Calculated properties

1. Ca4Zn2NiRu3 [Cm]: DFT-LDA (remark: doubtful: it includes the strain energy of another functional's geometry) mixing energy relative to Ca2ZnNi2 and Ca2ZnRu2 in the Immm structure 32.4 meV/atom